Simulation summary

According to r²SCAN, monoclinic W-Co-Ir compound W2Co3Ir3 in Pm has a largest magnetic moment from the spin density integrated over an atomic sphere of 1.49 Bohr magnetons.